Simulation summary

Task: estimate the r2SCAN result for Sc5Rh4Pd in P4/mmm.
Answer: density of states within about 0.2 eV of the Fermi level 0.426 states/eV per atom

Q: What does r2SCAN give for Nb4Mo intermetallic in R-3m?
A: The density of states within about 0.2 eV of the Fermi level is 1.015 states/eV per atom.

Q: What does HSE06 give for CrCd3Te4 in P-43m (on the lattice of CrCu3Te4)?
A: The density of states within about 0.2 eV of the Fermi level is 0.292 states/eV per atom, the spin polarisation near the Fermi level is 85.85 % and the largest spin moment on one atom is 4.043 μB.

Task: estimate the r2SCAN result for Ta2MnS2Se4 in P3m1.
Answer: density of states within about 0.2 eV of the Fermi level 0.360 states/eV per atom, spin polarisation near the Fermi level -7.79 % and largest spin moment on one atom 3.536 μB